Compound & Symmetry & Theory & Formation energy [eV/atom] \\
\hline
cubic CoCu$_3$ & Fm$\bar{3}$m, #225 & DFT-r2SCAN & 0.15 \\
monoclinic In$_2$Ga$_2$As$_3$Sb & Pm, #6 & DFT-PBEsol & -0.18 \\